a-InGaZnO4 (low density, 5.53 g/cc), Zn atom (bonded to 4 O; 2.45 Å from the defect) at an O vacancy holding two H (charge +2; as one H on metal and a hydroxyl; the missing O was bonded to 2 In and 1 Zn; nearest metals In at 2.1 Å, In at 2.1 Å, Zn at 2.6 Å, Zn at 3.6 Å and Zn at 3.6 Å) by DFT-r2SCAN (remark: not checked against measurements; a learned potential made the glass; without the cell's charged background, about 0.2 eV higher per unit of positive charge; with the core hole its sign may differ) → initial-state Zn 1s binding-energy shift (relative to its element's mean in the defect-free film) 0.54 eV, initial-state Zn 1s binding-energy shift (relative to the same atom without the defect) 0.60 eV